BrCl5LuRb3 (P1) was studied in DFT (PBEsol) (remark: doubtful), where its hole mass (harmonic mean over directions) equals 4.319 m_e.
Within PET-OMat-S (machine-learned potential), HfSiZn2 (P4/mmm) is found to have a formation energy of -0.31 eV/atom.
BiMg2O6Y (R3) was studied in DFT (r2SCAN), where its lowest optical phonon at the zone centre (negative if imaginary) equals 165.9 cm⁻¹.
O6TaVZn (P1) was studied in MACE-MPA-0 (machine-learned potential), where its elastic Debye temperature equals 304.6 K.
Within hybrid DFT (HSE06), CIr (P63/mmc) (same cell size and shape as IrB) (remark: doubtful; without LO-TO splitting) is found to have a highest zone-center phonon of 87 cm-1.
Within GW (G0W0 from r2SCAN), Na2S4ScY (P-3m1) is found to have a calculated band gap of 3.67 eV.
Within PET-OMat-S (machine-learned potential), Al3Hf2Pt (Cmmm) is found to have a shear modulus (Hill average) of 69.68 GPa, a Young's modulus (Hill average) of 177.3 GPa, a Poisson's ratio (Hill average) of 0.273, a longitudinal speed of sound in a polycrystal of 4.702 km/s, a transverse speed of sound in a polycrystal of 2.629 km/s and an elastic Debye temperature of 336.4 K.
Within DFT (r2SCAN), HfTi2SnC4 (P3m1) is found to have a density of 6.369 g/cm³, a mean distance to the nearest neighbour of 2.076 Å, a lattice constant a of 3.527 Å, a lattice constant c of 10.67 Å and a mean distance from the Sn site to its 4 nearest neighbours of 2.168 Å.
Rh2ScSi2 (I4/mmm) (same cell size and shape as ScCu2Si2) was studied in HISS, where its calculated band gap equals 0.00 eV.
Within PET-OMat-S (machine-learned potential), Cu3Se3TaTe (R3m) is found to have a formation energy of -0.46 eV/atom.
Within r2SCANh, Cu2KNaSe2 (P-3m1) (biaxial ε_∥ = -1%, (0001) plane) is found to have a calculated smallest direct gap of 1.206 eV.
Within PET-OMat-S (machine-learned potential), Al3GaIn2Sr2Zn2 (C2) is found to have a volume of 23.2 Å³/atom.